{"compound": "pristine Ru(0001)", "system": "tetrakis(dimethylamido)hafnium adsorbed on a full inhibitor layer of bis(dimethylamino)dimethylsilane (bound by SiMe2(NMe2)2 → SiC6H17N2* + ½ H2; 1.9 per nm²), less one molecule per cell,, lateral cell area 1.57 nm², under 10 Pa of gas", "method": "transition-state theory on rev-vdW-DF2//r2SCAN+rVV10", "remark": "not checked against measurements; with estimated vibrations", "log10(equilibrium coverage) of the molecularly adsorbed species at 250 °C, as a fraction of sites and with reactions neglected": -6.4}
{"compound": "Mo(110) surface with a 1/2 ML (2×1) oxygen overlayer in threefold sites", "system": "N atom (bonded to H and 2 C) of intact adsorbed imidazole, at a coverage of 0.89/nm²", "method": "r2SCAN+rVV10", "remark": "at best metastable, as a reacted form is lower", "length of the N–H bond [angstrom]": 1.01, "minimum N–C bond length [angstrom]": 1.34, "longest N-C bond distance [angstrom]": 1.37, "height above the topmost non-hydrogen atom of the adsorbate-free surface [angstrom]": 2.7}